* Cs2NiAs2 in Pmma: r²SCAN D_calc 4.39 g/cc, energy above the convex hull of competing phases 42 meV per atom, cohesive energy per atom 2.85 eV per atom
* VCu in Cmmm: r²SCAN D_calc 7.69 g/cc, energy above the convex hull of competing phases 21 meV per atom, cohesive energy per atom 4.26 eV per atom, electronic density of states at the Fermi level N(EF) 0.81 per eV per atom